First-principles data

Within DFT (PBEsol), the (11-20) surface of BeSiP2 (R3m) (5.4 Å film) is found to have an average nearest-neighbor distance of 2.147 Å, a film thickness measured between the outermost atomic centers of 4.075 Å and a shortest interatomic contact of 2.085 Å.